[r2SCAN meta-GGA] cubic ruthenium aluminide (Pm-3m), relaxed [111] tensile loading at a fixed hydrostatic pressure of 4 GPa, with the pressurized crystal as the stress and strain reference (remark: run without spin, though a magnetic state lies lower at the highest stress): Ru-Al bond length (most elongated bond of this type) under a tensile strain of 12.5% = 2.888 Å